Formula; Symmetry; Method; Remark; Enthalpy of formation [eV per atom]
Zn3SeTe2; P3m1; PBEsol+D3; doubtful: it includes the strain energy of another functional's geometry; -0.43